La3Y2Si5 (Cmcm) by r2SCAN (remark: the magnetic order is undecided) -> magnetic moment per atom 0.08 μB/atom
Ti3Mn2CuO (Imm2) by r2SCAN (remark: the magnetic order is undecided) -> maximum local magnetic moment 3.17 μ_B, magnetization 0.22 T, magnitude of the spin polarization at the Fermi level 4 %, lowest energy among non-FM spin configurations, referenced to FM -18 meV per magnetic atom
Mn3IrCu4 (R-3m) by r2SCAN -> ρ 9.83 g cm⁻³, energy relative to the most stable decomposition products 103 meV per atom, cohesive energy of the solid 4.13 eV/atom, total DOS at the Fermi energy 0.42 per eV per atom
Fe11O16 (R-3m) by r²SCAN+U -> V/N 11.2 A^3/atom
InSi3N5 (P21) by r2SCAN -> magnetic moment per atom 0.00 μB/atom
InGe2As (I-42d) by r2SCAN -> K0 56 GPa
FeCoAl4 (I41/amd) by r2SCAN -> V/N 12.6 A^3/atom
Fe2VO4 (vanadium ferrite) (P21/m) by r²SCAN+U -> formation energy -1.89 eV/atom
NbFeCoGa (F-43m), double counting: fixed, bands: r2scan, kelvin: 600 by r²SCAN+DMFT at 600 K with a fixed double counting, paramagnetic -> energy gap from paramagnetic DMFT 0.0 eV, largest long-lived local moment along one axis in paramagnetic DMFT 0.65 μ_B, largest instantaneous local magnetic moment along one axis from DMFT 1.78 μ_B
Cr4Sb2P3 (P21/m) by r²SCAN+rVV10 -> formation energy -0.34 eV/atom
Bi2Zn2Mn3In4Te8 (C2) by r²SCAN+rVV10 -> K0 36 GPa
Ta4H3 (I-43d) by the RPA on formation and cohesion (on r²SCAN's orbitals) -> RPA-calculated E_form -0.15 eV/atom, E_coh (RPA) 5.75 eV/atom
Ba2Ni3Ir5 (R-3m) by r2SCAN (remark: the magnetic order is undecided) -> magnetic moment per atom 0.03 μB/atom
ErH2(BH4) (Ibam) by r²SCAN+rVV10 -> ρ 4.56 g cm⁻³, energy relative to the most stable decomposition products 42 meV per atom
PdAgGa2 (C2/m) by r2SCAN -> formation energy -0.32 eV/atom
(110) Ta4Ir5As5 surface (I-4) by PBEsol -> surface energy per unit area 1.82 J/m^2
Ra5Pb2Te4 (I4/mmm) by optB86b-vdW -> magnetic moment per atom 0.00 μB/atom
K3FeMo2O9 (Cmcm) by r2SCAN -> calculated E_gap 1.17 eV
Ca2SnSiTe6 (C2/m) by r2SCAN -> ρ 4.89 g cm⁻³, energy relative to the most stable decomposition products 59 meV per atom, cohesive energy of the solid 3.38 eV/atom, total DOS at the Fermi energy 0.33 per eV per atom
Gd2S3-type yttrium oxide by the RPA on two polymorphs -> change in the energy above the starting phase on going from DFT to RPA 0.0 meV per atom, E_RPA − E_RPA(start) 0.0 meV per atom
Ca3CSe (Imm2) by r2SCAN -> V/N 27.2 A^3/atom
Mn2Fe2AlB4 (Immm), double counting: fixed, bands: r2scan, kelvin: 600 by r²SCAN+DMFT at 600 K with a fixed double counting, paramagnetic -> energy gap from paramagnetic DMFT 0.0 eV, largest long-lived local moment along one axis in paramagnetic DMFT 0.82 μ_B, largest instantaneous local magnetic moment along one axis from DMFT 2.01 μ_B
CaBi2TeSe3 (R3m) by r²SCAN+rVV10 -> ρ 6.57 g cm⁻³, energy relative to the most stable decomposition products 23 meV per atom, cohesive energy of the solid 3.48 eV/atom
Zn2Ti3O8 (P21/c) by r2SCAN -> V/N 13.2 A^3/atom
NaCuMn3Se4 (P-43m) by HSE06 -> calculated E_gap 2.82 eV
Sb4Te3 (R-3m) by r²SCAN+rVV10 -> ρ 6.41 g cm⁻³, energy relative to the most stable decomposition products 9 meV per atom, cohesive energy of the solid 2.76 eV/atom, total DOS at the Fermi energy 0.03 per eV per atom
Mn2FeO3 (Ibam) by r2SCAN -> G 18 GPa, elastic modulus 51 GPa
Mg3BiAs2P (P63mc) by r²SCAN+rVV10 -> formation energy -0.47 eV/atom
HfTaMoSe6 (C2) by r²SCAN+rVV10 -> ρ 7.38 g cm⁻³, energy relative to the most stable decomposition products 26 meV per atom, cohesive energy of the solid 5.19 eV/atom
Na6Mn2GaO3F7 (P3m1) by r²SCAN+U -> V/N 12.5 A^3/atom
RbLiCl2 (Cmcm), ion: Li, by: vacancy, directions: 1 by a search for hops corrected in HSE06 (with a learned potential, which alone relaxed some or all structures) -> activation energy for lithium migration by the vacancy mechanism along the most favourable path, calculated with HSE06 0.41 eV
(110) Mn4ZnGa3 surface (P4/mmm) by r2SCAN -> surface energy per unit area 1.38 J/m^2